Calculations on SF$_4$ adsorbed on Si(100)-(2×1) with one OH and one H per dimer, all OH on the same side of the row (coverage 0.85 per nm², reacted: split into SF2 (unbound) and 2 × F (on Si), 2 S-F bonds opened) with ωB97M-V//r2SCAN+rVV10 (remark: not checked against measurements; other products may be lower) yield a reactive chemisorption energy, gas-phase reference (negative = exothermic) of -2.64 eV.
Calculations on SiH(NMe2)3 adsorbed on dried amorphous SiO2, with strained, exposed Si and 1.4 free OH per nm² (coverage 0.69 per nm², reacted: split into SiC4H13N2 (on O) and C2H6N (on Si), 1 Si-N bond opened) with RPBE-D3//r2SCAN+rVV10 (remark: the same calculation in r2SCAN+rVV10 missed its lab check; one small patch, and a learned potential made the glass; the surface is metastable, as it has a lower form; other products may be lower) yield a reactive chemisorption energy, gas-phase reference (negative = exothermic) of -3.39 eV.
With HSE06-D3//r2SCAN+rVV10, we obtain for WF6 adsorbed on bare monoclinic HfO2(-111) (coverage 0.76 per nm², reacted: split into WF5 (on Hf and O) and F (on Hf), 1 W-F bond opened) (remark: not checked against measurements; other products may be lower) a reactive chemisorption energy, gas-phase reference (negative = exothermic) of -2.96 eV.